First-principles data

HSE06 predicts that C$_{14}$H$_{12}$N$_{2}$O$_{4}$SZn [P$\bar{1}$, No. 2] has a theoretical band gap E$_{g}$ of 3.5 eV.
r²SCAN+rVV10 predicts that Hg1 Sb2 [P$\bar{3}$m1, No. 164] has a theoretical band gap E$_{g}$ of 0.0 eV.